Simulation summary

O segregated at the fcc Cu Σ5 (210)[001] symmetric tilt GB, 1.17 solutes per nm² of boundary by DFT (PBEsol) (remark: the same calculation in r2SCAN missed its lab check) -> impurity segregation energy at its preferred segregation site, relative to its preferred site in bulk copper (negative if bound) -1.17 eV